Calculated properties

Nb2Cu (I4/mcm) by PET-OMat-S (machine-learned potential) -> atomic volume 16 Å3/atom